First-principles data

SnCaN2 [I-42d] was studied in RPA@r²SCAN, where its formation energy equals -0.51 eV/atom.

Within DFT (LDA), Sn2Y4N [I4/mmm] (remark: doubtful: it includes the strain energy of another functional's geometry) is found to have a formation energy of -1.23 eV/atom.

ZnMnCl2 [C2/m] was studied in DFT (r2SCAN), where its formation energy equals -0.92 eV/atom.

SnNa2F6 [P-31m] was studied in RPA@r²SCAN, where its formation energy equals -2.89 eV/atom.

Si5C [I-4m2] was studied in WC (remark: doubtful: it includes the strain energy of another functional's geometry), where its formation energy equals 0.23 eV/atom.

Within mBEEF, TiTaPtAl5 [Pmm2] (remark: doubtful: it includes the strain energy of another functional's geometry) is found to have a formation energy of -0.54 eV/atom.

Ba3Y4O9 [R3] was studied in GAM (remark: doubtful: it includes the strain energy of another functional's geometry), where its formation energy equals -2.81 eV/atom.

Within DFT (PBEsol), Al4CdP4Se [R3m] is found to have a formation energy of -0.55 eV/atom.

AgBTe2 [C2/m] was studied in r²SCAN+D3(BJ), where its formation energy equals 0.09 eV/atom.

Within PET-OMAD-S (machine-learned potential), SnMg2SiN4 [I-4] is found to have a formation energy of -0.84 eV/atom.

Within r²SCAN+D3(BJ)-ATM, SrSnN2O8 [C2/m] is found to have a formation energy of -0.94 eV/atom.

Within hybrid DFT (HSE06), Tl2SCl6 [Immm] is found to have a formation energy of -0.53 eV/atom.

Cu2Zr2GeSiAs2 [P-4m2] was studied in DFT (PBEsol), where its formation energy equals -0.68 eV/atom.

Within r²SCAN+rVV10, Ga3Cd2LiSc6 [Immm] (remark: doubtful: it includes the strain energy of another functional's geometry) is found to have a formation energy of -0.48 eV/atom.

GaAlIn2B2P6 [P1] was studied in r²SCAN+rVV10, where its formation energy equals -0.30 eV/atom.

Within WC, Y6O [P-31m] (remark: doubtful: it includes the strain energy of another functional's geometry) is found to have a formation energy of -0.83 eV/atom.

Within LAK, TiPtSi [F-43m] is found to have a formation energy of -1.01 eV/atom.

In2Co [P4/mmm] was studied in PET-OMat-S (machine-learned potential), where its formation energy equals 0.01 eV/atom.

AlZnPdRh [P4mm] was studied in r²SCAN+D3(BJ)-ATM, where its formation energy equals -0.83 eV/atom.

Within DFT (PBEsol), TaHfMg2N4 [P2/m] is found to have a formation energy of -1.37 eV/atom.

Within hybrid DFT (HSE06), RhIrW2 [P4/mmm] is found to have a formation energy of -0.29 eV/atom.

Within MS1, Ag2SiS3 [Cmc2_1] is found to have a formation energy of -0.34 eV/atom.

La2W4SiGe3C2 [I4mm] was studied in MS1, where its formation energy equals -0.30 eV/atom.

Within DFT (PBEsol), GePb2Te3 [P-3m1] is found to have a formation energy of -0.26 eV/atom.

GaKO2 [I-42d] was studied in DFT (LDA), where its formation energy equals -2.19 eV/atom.

SnMnRb2S4 [I-42m] was studied in r²SCAN+rVV10, where its formation energy equals -1.17 eV/atom.

Within hybrid DFT (HSE06), Ti4CO [P2/m] is found to have a formation energy of -1.34 eV/atom.

Mg2BaAsSb [P3m1] was studied in vdW-DF, where its formation energy equals -0.97 eV/atom.

Within SOGGA, In5As4Sb [I-4m2] is found to have a formation energy of -0.11 eV/atom.

Ag2BaSiS4 [I222] was studied in SevenNet-0 (machine-learned potential), where its formation energy equals -0.92 eV/atom.

Within DFT (PBEsol), Na6S2Se [I4/mmm] is found to have a formation energy of -1.06 eV/atom.

Within PET-OMat-S (machine-learned potential), ScAgGa [Imm2] is found to have a formation energy of -0.45 eV/atom.